[DFT-r2SCAN] Ca5Cd [C2/m]: K0 = 16 GPa
[DFT-PBEsol] SrMnP [P4/nmm]: unit-cell parameter a = 3.745 Å, unit cell dimension c = 9.189 Å, calculated density = 4.471 g cm⁻³, average nearest-neighbor distance = 2.529 Å, minimum first-shell coordination distance d_min of Sr = 3.043 Å, distance from strontium to the furthest atom in its first coordination sphere = 3.356 Å
[DFT (LDA)] PbHg2Zn2Se5 [R3m]: E_f = -0.31 eV per atom
[DFT-r2SCAN] Ti5NbCu6 [Immm], constrained to the Ti5NbIr6 lattice: theoretical band gap = 0.00 eV
[HSE12] Au5Bi [P2/m] (remark: doubtful: it relaxed to a cell whose proportions differ from the given one's by over 8%; without LO-TO splitting): ω_max(Γ) = 113 1/cm
[DFT-r2SCAN] Sc2Ni2Zn [Immm]: cell volume per atom = 15.7 Å^3/atom
[DFT-r2SCAN] InTiTe2 [P4/mmm]: net magnetic moment μ = 0.51 μB per atom
[DFT-PBEsol] Ce2LiCuO2S2 [P21/m]: average Li-site bond length (6 nearest neighbors) = 2.504 Å
[HSE03+SOC] Hf3Zr3CoSb2 [P-62m]: theoretical band gap = 0.00 eV
[PET-OMAD-S (machine-learned potential)] CuAgZnBr4 [P1], P1-ordered, unlike-pair fraction 67%: E_f = -0.60 eV per atom
[DFT (LDA)] KHfS2 [R-3m]: cell volume per atom = 20.5 Å^3/atom
[AM05] Sc4AsTeSeS [Imma], Imma-ordered, unlike-pair fraction 50% (remark: doubtful: it includes the strain energy of another functional's geometry): total energy with respect to the P2/m-ordered phase = 1.043 meV atom⁻¹